[Boltzmann equation in r2SCAN] BaThO3 (space group Pnma), temperature: 300: directionally averaged lattice contribution to the thermal conductivity at 300 K (DFT, r2SCAN) = 2.37 W/(m K)
[Boltzmann equation in r2SCAN] Li2WO4-IV (space group C2/c), temperature: 300: directionally averaged lattice contribution to the thermal conductivity at 300 K (DFT, r2SCAN) = 3.2 W/(m K), 300 K lattice thermal conductivity (LTC) in the lowest-κ direction from r2SCAN Boltzmann transport calculations = 2.29 W/(m K), max-to-min anisotropy ratio of the phonon thermal conductivity at 300 K from r²SCAN BTE calculations = 1.74, mean relative spectral width of the phonon modes at 300 K from Boltzmann transport theory at the r²SCAN level = 4.3 %, wave-like tunneling fraction of the lattice thermal conductivity at 300 K from the Boltzmann transport equation with r2SCAN = 15 %